In-Ga-Zn oxide (amorphous, 3:1:2 metal atomic ratio), Zn atom (bonded to 4 O; 2.90 Å from the defect) at an O vacancy holding one H (charge +1; as H on metal; the missing O was bonded to 2 In, 1 Ga and 1 Zn; nearest metals In at 2.0 Å, In at 2.2 Å, Ga at 2.3 Å, Zn at 2.9 Å and Ga at 3.3 Å) by r2SCAN meta-GGA (remark: such values missed their lab check; a learned potential made the glass) => nuclear quadrupole coupling constant C_Q of ⁶⁷Zn -30.8 MHz, EFG asymmetry parameter η 0.83
amorphous In-Zn-O with In:Zn = 1:3, Zn atom (bonded to 4 O; 2.64 Å from the defect) at interstitial H (charge +1; as a hydroxyl; nearest metals Zn at 2.5 Å, In at 2.6 Å, Zn at 2.6 Å, Zn at 2.6 Å and Zn at 2.6 Å) by HSE06 on r²SCAN geometries (remark: such values missed their lab check; a learned potential made the glass) => nuclear quadrupole coupling constant C_Q of ⁶⁷Zn -18.1 MHz
In-Ga-Zn oxide (amorphous, 4:2:3 metal atomic ratio), Zn atom (bonded to 5 O at 1.96 to 2.34 Å), pristine, quenched model 2 by r²SCAN with semicore states (remark: such values missed their lab check; a learned potential made the glass) => nuclear quadrupole coupling constant C_Q of ⁶⁷Zn -13.1 MHz
amorphous In-Zn oxide (In:Zn = 1:2), Zn atom (neighbours O at 1.91, 1.92 and 1.96 Å; H at 1.78 Å; nearest metal In at 2.97 Å; 1.78 Å from the defect) at an O vacancy holding two H (charge 0; as two H on metals; the missing O was bonded to 2 In and 2 Zn; nearest metals Zn at 1.9 Å, In at 2.1 Å, In at 2.2 Å, Zn at 3.0 Å and Zn at 3.3 Å) by LAK on r²SCAN geometries (remark: such values missed their lab check; a learned potential made the glass) => nuclear quadrupole coupling constant C_Q of ⁶⁷Zn 22.7 MHz, EFG asymmetry parameter η 0.67
In-Ga-Zn oxide (amorphous, 1:1:2 metal atomic ratio), Zn atom (neighbours O at 1.93, 2.00 and 2.03 Å; H at 1.66 Å; nearest metal Zn at 2.57 Å; 1.66 Å from the defect) at interstitial H (charge -1; as H on metal; nearest metals Zn at 1.7 Å, Zn at 1.8 Å, Ga at 2.2 Å, Zn at 2.9 Å and Zn at 3.1 Å) by HSE06 on r²SCAN geometries (remark: such values missed their lab check; a learned potential made the glass; usually not the lowest form at this charge; includes a lasting rearrangement of the glass) => nuclear quadrupole coupling constant C_Q of ⁶⁷Zn -18.6 MHz, EFG asymmetry parameter η 0.55
InGaZnO₄ (amorphous, low density, 5.24 g/cm³), Zn atom (bonded to 5 O; 3.99 Å from the defect) at an O vacancy (charge 0; the missing O was bonded to 2 In, 1 Ga and 1 Zn; nearest metals Ga at 1.6 Å, Zn at 1.7 Å, In at 2.5 Å, In at 3.2 Å and Ga at 3.8 Å) by LAK on r²SCAN geometries (remark: such values missed their lab check; a learned potential made the glass) => nuclear quadrupole coupling constant C_Q of ⁶⁷Zn 7.9 MHz
amorphous In-Ga-Zn oxide (In:Ga:Zn = 2:1:1), Zn atom (bonded to 4 O; 2.69 Å from the defect) at interstitial H (charge -1; as a hydroxyl; nearest metals Ga at 2.4 Å, In at 2.5 Å, In at 2.6 Å, Zn at 2.7 Å and In at 3.0 Å) by LAK on r²SCAN geometries (remark: such values missed their lab check; a learned potential made the glass; it may ionize in a larger cell; metals trap two of the electrons, and in HSE06 such forms are almost never as stable as charge +1; the sign means little, as η is near 1) => nuclear quadrupole coupling constant C_Q of ⁶⁷Zn 26.1 MHz
In-Ga-Zn oxide (amorphous, 1:3:2 metal atomic ratio), Zn atom (bonded to 4 O; 3.57 Å from the defect) at an O vacancy holding one H (charge +1; as H on metal; the missing O was bonded to 2 Ga and 1 Zn; nearest metals Ga at 1.9 Å, Zn at 1.9 Å, Ga at 2.4 Å, Ga at 3.7 Å and Zn at 3.9 Å) by LAK on r²SCAN geometries (remark: such values missed their lab check; a learned potential made the glass) => nuclear quadrupole coupling constant C_Q of ⁶⁷Zn -15.0 MHz
amorphous In-Ga-Zn oxide (In:Ga:Zn = 2:1:3), Zn atom (bonded to 4 O at 1.92 to 2.04 Å), defect-free, quenched sample 1 by r2SCAN meta-GGA (remark: such values missed their lab check; a learned potential made the glass) => nuclear quadrupole coupling constant C_Q of ⁶⁷Zn 30.0 MHz, EFG asymmetry parameter η 0.24
amorphous Ga-Zn oxide (Ga:Zn = 1:5), Zn atom (bonded to 4 O at 1.89 to 2.10 Å) (the higher in coupling of 2 such), defect-free, quenched sample 2 by r²SCAN with semicore states (remark: such values missed their lab check; a learned potential made the glass) => nuclear quadrupole coupling constant C_Q of ⁶⁷Zn 26.5 MHz
amorphous In-Zn oxide (In:Zn = 1:5), Zn atom (bonded to 4 O; to 5 O without the defect; 2.36 Å from the defect) at an O vacancy holding one H (charge -1; as H on metal; the missing O was bonded to 4 Zn; nearest metals Zn at 1.8 Å, Zn at 1.9 Å, Zn at 2.4 Å, Zn at 2.6 Å and Zn at 3.2 Å) by HSE06 on r²SCAN geometries (remark: such values missed their lab check; a learned potential made the glass; it may ionize in a larger cell; metals trap two of the electrons, and in HSE06 such forms are almost never as stable as charge +1) => nuclear quadrupole coupling constant C_Q of ⁶⁷Zn -18.3 MHz
In-Ga-Zn oxide (amorphous, 1:2:1 metal atomic ratio), Zn atom (bonded to 4 O; 2.46 Å from the defect) at interstitial H (charge -1; as a hydroxyl; nearest metals Zn at 2.5 Å, Zn at 2.5 Å, Zn at 2.5 Å, Ga at 3.2 Å and Ga at 3.2 Å) by HSE06 on r²SCAN geometries (remark: such values missed their lab check; a learned potential made the glass; metals trap two of the electrons, and in HSE06 such forms are almost never as stable as charge +1; includes a lasting rearrangement of the glass) => nuclear quadrupole coupling constant C_Q of ⁶⁷Zn 26.2 MHz